Computed values

Formula, Case, Functional, Remark, 0 K formation energy E_f relative to bulk rutile (P42/mnm) and H₂O(g) [meV per cation], Energy of the parent bulk crystal relative to bulk rutile (P42/mnm) [meV per cation]
4-cation-layer unsupported (101) slab of anatase TiO₂ (space group I41/amd), "2×1 in-plane cell, uptake of 2 H₂O per face per 39 Å²", r²SCAN+rVV10, not checked against measurements; these methods wrongly put other TiO2 phases below rutile, 0.2, -4.3